{"formula": "Li2ScAsS4", "sg": "C2/m", "xc": "r²SCAN", "mean bond length between the As site and its 6 nearest neighbours [Å]": 2.570}
{"formula": "YInGaAs3", "sg": "C2/m, no. 12", "xc": "PBEsol", "mean bond length between the As site and its 6 nearest neighbours [Å]": 2.810}
{"formula": "AsSbSeTe2", "sg": "Cm", "xc": "PBEsol", "mean bond length between the As site and its 6 nearest neighbours [Å]": 2.867}